First-principles data

[r²SCAN] cubic Cu in #225, Ni_Cu-C_i pair, 108-site cell, d_pair = 3.13 Å, 3 host neighbors in common, CN(C–Cu) = 6: minimum C-Cu distance = 1.91 angstrom